Calculated properties

1. RuAl (CsCl prototype) with Al replaced by Ni at the Σ5 [001](310) STGB, areal solute density 1.18 atoms/nm²: PBEsol + Landauer transport (remark: the same calculation in r2SCAN missed its lab check on pure metals' clean boundaries; what a magnetic solute adds depends strongly on the functional; the functionals differ on the solute's moment; may not be converged; its magnetic state is unsure) RA_doped − RA_clean 0.030 fΩ m², specific resistance 2.27 fΩ m², average probability of electron reflection 74.9 %, ballistic Landauer conductance per unit area 0.3294 ×10¹⁵ S/m²